Calculated properties

formula & symmetry & system & method & result \\
\hline
La-Sc-Ni-Sn compound LaScNi2Sn2 & P-3m1 & - & PBEsol+DMFT & largest lasting moment of a d shell in the paramagnet 0.050 μB; largest instantaneous moment of a d shell 0.989 μB; mass enhancement of the quasiparticles 1.193 \\
HfZrTiTe6 (hafnium zirconium titanium telluride) & P3m1 & - & PBEsol+DMFT & largest lasting moment of a d shell in the paramagnet 0.123 μB; largest instantaneous moment of a d shell 1.520 μB; mass enhancement of the quasiparticles 1.086 \\
V-Au compound VAu5 & P2/m & +0.75% biaxial strain in the (001) plane & PBEsol+DMFT & largest lasting moment of a d shell in the paramagnet 3.155 μB; largest instantaneous moment of a d shell 3.353 μB \\
MnPd7 & Fm-3m & on the lattice of MnFe7 & PBEsol+DMFT & largest lasting moment of a d shell in the paramagnet 3.992 μB; largest instantaneous moment of a d shell 4.082 μB \\
YCoSi2 (yttrium cobalt silicide) & Cmcm & - & PBEsol+DMFT & largest lasting moment of a d shell in the paramagnet 0.192 μB; largest instantaneous moment of a d shell 1.363 μB; mass enhancement of the quasiparticles 1.257 \\
Ta4TiCN4 & P3m1 & - & PBEsol+DMFT & largest lasting moment of a d shell in the paramagnet 0.181 μB; largest instantaneous moment of a d shell 1.427 μB; mass enhancement of the quasiparticles 1.150 \\
Hf2TaTiN2 (hafnium tantalum titanium nitride) & Amm2 & - & PBEsol+DMFT & largest lasting moment of a d shell in the paramagnet 0.070 μB; largest instantaneous moment of a d shell 1.500 μB; mass enhancement of the quasiparticles 1.046 \\
CrMo3Ru2 & R-3m & +2.4% biaxial strain in the (11-20) plane, other dimensions held & PBEsol+DMFT & largest lasting moment of a d shell in the paramagnet 0.291 μB; largest instantaneous moment of a d shell 1.997 μB; mass enhancement of the quasiparticles 1.239 \\
Mn3CuN (manganese copper nitride) & P-4m2 & - & PBEsol+DMFT & largest lasting moment of a d shell in the paramagnet 2.445 μB; largest instantaneous moment of a d shell 2.956 μB \\
Ta-Nb-Au compound TaNb2Au6 & R-3m & at 2 GPa & PBEsol+DMFT & largest lasting moment of a d shell in the paramagnet 0.098 μB; largest instantaneous moment of a d shell 1.762 μB; mass enhancement of the quasiparticles 1.079 \\
SrBaTi2N4 (strontium barium titanium nitride) & P4mm & - & PBEsol+DMFT & largest lasting moment of a d shell in the paramagnet 0.000 μB; largest instantaneous moment of a d shell 1.385 μB \\
CV2 & P-3m1 & - & PBEsol+DMFT & largest lasting moment of a d shell in the paramagnet 0.102 μB; largest instantaneous moment of a d shell 1.770 μB; mass enhancement of the quasiparticles 1.206 \\
V-Rh-Co compound VRhCo4 & F-43m & - & PBEsol+DMFT & largest lasting moment of a d shell in the paramagnet 0.666 μB; largest instantaneous moment of a d shell 2.002 μB; mass enhancement of the quasiparticles 1.922 \\
MoTlOCl4 & C2 & -0.75% biaxial strain in the (100) plane & PBEsol+DMFT & largest lasting moment of a d shell in the paramagnet 0.897 μB; largest instantaneous moment of a d shell 1.716 μB \\
Nb2CSb MAX phase & - & - & PBEsol+DMFT & largest lasting moment of a d shell in the paramagnet 0.088 μB; largest instantaneous moment of a d shell 1.703 μB; mass enhancement of the quasiparticles 1.084 \\
Ti-Mn-Fe compound Ti3Mn2Fe & P4/mmm & +1.5% biaxial strain in the (001) plane & PBEsol+DMFT & largest lasting moment of a d shell in the paramagnet 0.456 μB; largest instantaneous moment of a d shell 1.962 μB; mass enhancement of the quasiparticles 1.412 \\